First-principles data

compound  method  mean electron mass [m_e]
zinc silicate phase III  HSE06 with spin-orbit coupling where it matters, over all directions  0.40